DFT results

1. SrSnS3 in Amm2, at 3 GPa: PBE theoretical band gap E_g 0.0 eV
2. L10 NiFe, under 15 GPa: LDA theoretical band gap E_g 0.0 eV
3. Li2TaNbO6 in R3: HSE06@PBE theoretical band gap E_g 5.5 eV
4. rock-salt MgTe, initial structure: rock salt: GW (G0W0 from PBE) theoretical band gap E_g 1.2 eV; vs experiment: MgTe (phase not stated): band gap 3.5 eV (approximate value)